Calculated properties

compound, symmetry, case, measured, theory, remark, ionization energy [eV]
(010) Te2GeO6 surface, "P2_1/c, no. 14", 13.7 Å thin film, -, DFT (PBEsol), -, 6.80
(001) orthorhombic Bi2Se3 surface, -, 17.1 Å thin film, -, HSE06@PBE, -, 5.69
(11-20) 2H-Si0.5Ge0.5 surface, -, 5.9-Å-thick slab passivated with hydrogen, -, r2SCAN meta-GGA, -, 5.23
(010) monoclinic KO3Cl surface, -, 5.6 Å thin film, -, DFT (PBEsol), -, 6.91
(010) beta-V2Mn2O7 surface, -, 4.3 Å thin film, "V2Mn2O7 (phase not stated): ionisation energy 5.5 eV (film, UPS)", DFT-LDA, -, 4.73
ordered MoS1.5Se0.5, -, ultrathin sheet, -, RPBE, doubtful, 5.87
cubic BaCl2, Fm-3m, "(111) surface, 8.5 Å film", -, r2SCAN meta-GGA, -, 7.41
(11-20) Al2InN2P surface, "P3m1, no. 156", 5.2 Å thin film, -, DFT (PBEsol), -, 5.11
(11-20) ordered Ga0.5In0.5Sb surface, "P3m1, no. 156", 4.5 Å thin film, -, LAK, -, 5.17
Pt2SnS3Se3, -, ultrathin sheet, -, DFT (PBEsol), doubtful, 5.54
(100) PbFCl-type LaOCl surface, -, 6.2 Å thin film, -, DFT (PBE), -, 5.46
Sn3S2Se4, "Cm, no. 8", "ultrathin sheet, 2 layers thick", -, PBE+D3(BJ), doubtful, 6.11
(010) In6As5Sb surface, "Cm, no. 8", 19.6 Å thin film, -, RPBE+D3, -, 4.61
(001) rock-salt ZnO surface, -, 12.8 Å thin film, ZnO (P63mc): ionisation energy 7.4 eV, DFT (PBE), -, 5.11
(11-20) ordered Ca0.5Ba0.5S surface, "R-3m, no. 166", 8.5 Å thin film, -, DFT (PBEsol), -, 4.16
(110) rock-salt PbSe surface, "Fm-3m, no. 225", 8.7 Å thin film, -, DFT (PBE), -, 4.51
ordered Bi2S1.5Te1.5, "C2/m, no. 12", "ultrathin sheet, 2 layers thick", -, r2SCAN+D4, -, 5.24
(0001) corundum-type Ga2O3 surface, -, 4.5 Å thin film, -, RPBE+D3, -, 6.10
(11-20) ordered Cd0.4Zn0.6S0.6Se0.4 surface, "R3m, no. 160", 4.0 Å thin film, -, DFT (PBEsol), -, 6.01
(11-20) ordered Sc0.5Al0.5N surface, "P3m1, no. 156", 5.0 Å thin film, -, DFT-LDA, -, 4.56
(100) ordered Zr0.5Hf0.5O2 surface, "I-4m2, no. 119", 6.0 Å thin film, -, HSE06 hybrid DFT, -, 7.55
(110) double perovskite NbYBa2O6 surface, -, 8.9 Å thin film, -, HSE06@PBE, -, 6.46
(010) ordered Si0.5Sn0.5 surface, "Cm, no. 8", 6.3-Å-thick slab passivated with hydrogen, -, DFT (PBEsol), -, 4.67
TaNO, C2/m, "(100) surface, 6.2 Å film", -, DFT-LDA, -, 7.52